{"formula": "Li2Sc2Te3Se", "sg": "R3m", "xc": "DFT (PBEsol)", "remark": "doubtful: the cell and its end members may not have kept one structure", "ΔH_mix relative to LiScTe₂ (R3m) and LiScSe₂ (R3m) [meV atom⁻¹]": 8.465}